IrCl on the silicon-terminated IrSi(011) surface, Miller index referred to axes b < a < c by rev-vdW-DF2 → shortest bond from adsorbate Ir to surface Si 2.25 Å, shortest bond from adsorbate Ir to surface Ir 2.64 Å, Ir-Cl bond length within the adsorbate 2.28 Å